{"compound": "Ti2CSi", "space_group": "R-3m, no. 166", "method": "PET-OMat-S (machine-learned potential)", "arithmetic mean of the Voigt and Reuss shear moduli [GPa]": 81.89, "modulus of elasticity (Hill average) [GPa]": 209.5, "C11 [GPa]": 281.2, "C12 [GPa]": 102.5, "C13 [GPa]": 87.67, "C33 [GPa]": 303.8}
{"compound": "TaNbCSi", "space_group": "R3m, no. 160", "method": "PET-OMat-S (machine-learned potential)", "arithmetic mean of the Voigt and Reuss shear moduli [GPa]": 38.82, "modulus of elasticity (Hill average) [GPa]": 108.9, "C11 [GPa]": 255.6, "C12 [GPa]": 130.0, "C13 [GPa]": 161.9, "C33 [GPa]": 258.7}